According to DFT-PBEsol, GeSi$_{5}$ (#44) (+1% uniaxial strain parallel to [001]) has an a of 3.857 angstrom, a unit-cell edge length b of 11.56 angstrom, a lattice parameter c of 5.518 angstrom, a density of 2.876 g/cm³, an average distance from each atom to its closest neighbor of 2.360 angstrom and a minimum first-shell distance around Ge of 2.392 angstrom.